bare Ru(0001) versus methylated amorphous SiO$_2$ (SiOCH model) with 2.8 Si-CH$_3$ per nm² and 1.4 OH per nm², initial uptake of bis(ethylcyclopentadienyl)ruthenium after the inhibitor bis(dimethylamino)dimethylsilane (100 Pa; a layer with a one-molecule gap in each cell wherever it stays, which leaves SiOCH with none), under 10 Pa of precursor; transition-state theory on r2SCAN+rVV10 (no better than guessing on published processes) (remark: this method missed its lab check on sticking probabilities; first steps on ideal surfaces, not a film's selectivity; one patch of a glass that a learned potential made; the slab may have a lower form; this approach missed its lab check on selectivity; uptake on Ru(0001) may be too high; uptake on SiOCH may be too high); lg of the substrate-to-substrate uptake rate ratio, Ru(0001) divided by SiOCH, T = 250 °C 18.6; lg of the substrate-to-substrate uptake rate ratio, Ru(0001) divided by SiOCH, T = 350 °C 15.6
CHCHCHCC* + O* → CCHCHCC* + OH* step on the (111) surface of Mo; rev-vdW-DF2 (remark: not checked against measurements); reaction energy for separately adsorbed reactants and products 0.59 eV
α-Al2O3 (R-3c), C on Al's site next to C on O's site, charge -3, atom: C with 1 C at 1.25 Å and 3 Al at 1.96 to 2.11 Å, part of the defect; r2SCAN ΔSCF (remark: such values missed their lab check); initial-state contribution to the C 1s core-level shift relative to substitutional C on the Al site in charge state +1 -10.66 eV
amorphous SiBCN with 8% H (modelled as Si28B24N54C8H10), reaction Si-N + H2 → Si-H + H-N of one molecule with one Si-N bond, at one 1.9 Å bond picked for a low product, with the attacked Si bonded to 3 N and 1 C, and the leaving N to 1 B and 2 Si at angles of 103° and 154° to the bond; r2SCAN+rVV10 (remark: barely checked against measurements; the glass is a bond-switching model; other bonds change too; this glass's gap and easiest reactions may be those of defects; probably about 0.2 eV too low, to judge by coupled cluster on molecules); energy of the transition state with respect to the separated reactants (free molecule and glass) 1.63 eV; transition-state energy above the molecule's lowest state beside the bond 0.08 eV